According to PBEsol, CuInSb [P21/m] has an average Sb-site bond length (5 nearest neighbors) of 2.798 Å.
According to HSE06, Sr2Sb2O5 [C2/m] has an average Sb-site bond length (5 nearest neighbors) of 2.312 Å.